With r2SCAN+rVV10, we obtain for In on Se's site in free-standing monolayer InSe (remark: a further charge may be stable) a preferred charge state when the Fermi level lies at the middle of the band gap of 0.00 e.
With dielectric-dependent range-separated hybrid r2SCAN, we obtain for a vacancy of As beside a vacancy of As in free-standing monolayer arsenene (buckled honeycomb) (remark: a charge is only barely stable) a preferred charge state when the Fermi level lies at the middle of the band gap of 0.00 e, a largest stable q (signed) of 1 e and a minimum stable charge state of -1 e.
With HSE06 hybrid DFT, we obtain for W on S's site in free-standing monolayer WSSe (Janus 2H) a preferred charge state when the Fermi level lies at the middle of the band gap of 0.00 e, a largest stable q (signed) of 1 e and a minimum stable charge state of -1 e.
Calculations on Mo substituting for an inner N atom in freestanding single-layer MoSi2N4 with rev-vdW-DF2 yield a preferred charge state when the Fermi level lies at the middle of the band gap of 0.00 e.
Calculations on Pt_Mo in free-standing monolayer 2H-MoS2 with HSE06 hybrid DFT yield a preferred charge state when the Fermi level lies at the middle of the band gap of 0.00 e, a largest stable q (signed) of 1 e and a minimum stable charge state of -1 e.
Calculations on O2 at the Se site of a free-standing CdI2-type (1T) ZrSe2 monolayer with HSE06 hybrid DFT yield a preferred charge state when the Fermi level lies at the middle of the band gap of 0.00 e, a largest stable q (signed) of 0.00 e and a minimum stable charge state of -2 e.
Calculations on substitutional defect N_O in an unsupported SnO sheet one monolayer thick with dielectric-dependent range-separated hybrid r2SCAN yield a preferred charge state when the Fermi level lies at the middle of the band gap of -1 e, a largest stable q (signed) of 1 e and a minimum stable charge state of -1 e.
Calculations on Si on an outer site of N in free-standing monolayer WSi2N4 with r2SCAN+rVV10 yield a preferred charge state when the Fermi level lies at the middle of the band gap of -1 e.